{"compound": "ZrAsSe", "space_group": "P4/nmm", "method": "r2SCAN+rVV10", "density [g/cm³]": 6.90, "decomposition energy ΔEd (compound minus competing phases) [meV atom⁻¹]": 82, "cohesive energy per atom [eV per atom]": 5.14, "DOS at the Fermi level [per eV per atom]": 0.35}
{"compound": "Ni2PtB", "space_group": "Cmcm", "method": "DFT-r2SCAN", "density [g/cm³]": 12.86, "decomposition energy ΔEd (compound minus competing phases) [meV atom⁻¹]": 13, "cohesive energy per atom [eV per atom]": 5.54, "DOS at the Fermi level [per eV per atom]": 0.48}
{"compound": "Bi₂Ag₂Sr", "space_group": "P4/nmm", "method": "r2SCAN+rVV10", "density [g/cm³]": 8.60, "decomposition energy ΔEd (compound minus competing phases) [meV atom⁻¹]": 63, "cohesive energy per atom [eV per atom]": 3.05, "DOS at the Fermi level [per eV per atom]": 0.27}
{"compound": "Tl₂KBS₃", "space_group": "P2₁/m", "method": "r2SCAN+rVV10", "density [g/cm³]": 5.33, "decomposition energy ΔEd (compound minus competing phases) [meV atom⁻¹]": 5, "cohesive energy per atom [eV per atom]": 3.78}
{"compound": "SnZnSbP", "space_group": "Cc", "method": "r2SCAN+rVV10", "density [g/cm³]": 5.31, "decomposition energy ΔEd (compound minus competing phases) [meV atom⁻¹]": 24, "cohesive energy per atom [eV per atom]": 3.02}
{"compound": "tetradymite-type Sb₂Te₂Se", "method": "rev-vdW-DF2", "density [g/cm³]": 6.19, "decomposition energy ΔEd (compound minus competing phases) [meV atom⁻¹]": -10}
{"compound": "Mo5C2", "space_group": "C2/c", "method": "DFT-PBEsol", "density [g/cm³]": 9.39, "decomposition energy ΔEd (compound minus competing phases) [meV atom⁻¹]": 47, "DOS at the Fermi level [per eV per atom]": 0.64}
{"compound": "Mg₃Si₄O₁₀F₂", "space_group": "P1̄", "method": "DFT-r2SCAN", "density [g/cm³]": 2.80, "decomposition energy ΔEd (compound minus competing phases) [meV atom⁻¹]": -12, "cohesive energy per atom [eV per atom]": 6.03}
{"compound": "Ag8Al8OS15", "space_group": "C2", "system": "no spin", "method": "DFT-r2SCAN", "density [g/cm³]": 3.92, "cohesive energy per atom [eV per atom]": 4.06}
{"compound": "Ba4Zn", "space_group": "I4/mmm", "method": "r2SCAN+rVV10", "density [g/cm³]": 4.02, "decomposition energy ΔEd (compound minus competing phases) [meV atom⁻¹]": 8, "cohesive energy per atom [eV per atom]": 2.20, "DOS at the Fermi level [per eV per atom]": 0.99}
{"compound": "holmium orthoferrite perovskite", "experiment": "density 7.956 g/cm³ (single crystal, X-ray density, X-ray diffraction)", "method": "r2SCAN+rVV10", "density [g/cm³]": 8.12, "decomposition energy ΔEd (compound minus competing phases) [meV atom⁻¹]": -18}
{"compound": "Pt₂ErSi", "space_group": "Pnma", "method": "DFT-r2SCAN", "density [g/cm³]": 14.21, "decomposition energy ΔEd (compound minus competing phases) [meV atom⁻¹]": -38, "DOS at the Fermi level [per eV per atom]": 0.35}
{"compound": "half-Heusler BiCoHf", "space_group": "F4̄3m", "method": "r2SCAN+rVV10", "density [g/cm³]": 12.89, "decomposition energy ΔEd (compound minus competing phases) [meV atom⁻¹]": -66, "cohesive energy per atom [eV per atom]": 5.08}
{"compound": "CaSb₂Te₄", "space_group": "R3̄m", "method": "DFT-r2SCAN", "density [g/cm³]": 5.53, "decomposition energy ΔEd (compound minus competing phases) [meV atom⁻¹]": 36, "cohesive energy per atom [eV per atom]": 2.93}
{"compound": "Bi₃Au₂Na₃", "space_group": "Cmcm", "method": "DFT-r2SCAN", "density [g/cm³]": 8.24, "decomposition energy ΔEd (compound minus competing phases) [meV atom⁻¹]": 37, "cohesive energy per atom [eV per atom]": 2.43, "DOS at the Fermi level [per eV per atom]": 0.40}
{"compound": "Pt₄Ni₃", "space_group": "I4/mmm", "method": "DFT-r2SCAN", "density [g/cm³]": 16.88, "decomposition energy ΔEd (compound minus competing phases) [meV atom⁻¹]": 1, "cohesive energy per atom [eV per atom]": 5.37, "DOS at the Fermi level [per eV per atom]": 0.85}
{"compound": "GaGeSe₃", "space_group": "P3̄1m", "method": "r2SCAN+rVV10", "density [g/cm³]": 5.30, "decomposition energy ΔEd (compound minus competing phases) [meV atom⁻¹]": 69, "cohesive energy per atom [eV per atom]": 3.46}
{"compound": "Sr4PbAs4", "space_group": "P-43n", "method": "r2SCAN+rVV10", "density [g/cm³]": 5.07, "decomposition energy ΔEd (compound minus competing phases) [meV atom⁻¹]": 83, "cohesive energy per atom [eV per atom]": 3.65}
{"compound": "TiSc₁₇Cu₁₈O₃₆", "space_group": "P3̄m1", "method": "r2SCANh", "density [g/cm³]": 4.62, "decomposition energy ΔEd (compound minus competing phases) [meV atom⁻¹]": 18}
{"compound": "Sc₆As₅Se", "space_group": "C2/m", "method": "DFT-r2SCAN", "density [g/cm³]": 4.89, "decomposition energy ΔEd (compound minus competing phases) [meV atom⁻¹]": -4, "cohesive energy per atom [eV per atom]": 5.09, "DOS at the Fermi level [per eV per atom]": 0.19}
{"compound": "ScCuGa5", "space_group": "P4/mmm", "method": "DFT-r2SCAN", "density [g/cm³]": 6.51, "decomposition energy ΔEd (compound minus competing phases) [meV atom⁻¹]": 30, "cohesive energy per atom [eV per atom]": 3.46, "DOS at the Fermi level [per eV per atom]": 0.35}
{"compound": "Ti₂YLaO₆", "space_group": "Pmc2₁", "method": "r2SCAN+U", "density [g/cm³]": 5.73, "decomposition energy ΔEd (compound minus competing phases) [meV atom⁻¹]": 12}
{"compound": "ZnLiKO₂", "space_group": "C2/m", "method": "DFT-r2SCAN", "density [g/cm³]": 3.75, "decomposition energy ΔEd (compound minus competing phases) [meV atom⁻¹]": -29, "cohesive energy per atom [eV per atom]": 3.63}
{"compound": "Al₄ZrHo", "space_group": "F4̄3m", "method": "DFT-r2SCAN", "density [g/cm³]": 5.40, "decomposition energy ΔEd (compound minus competing phases) [meV atom⁻¹]": 20, "DOS at the Fermi level [per eV per atom]": 0.30}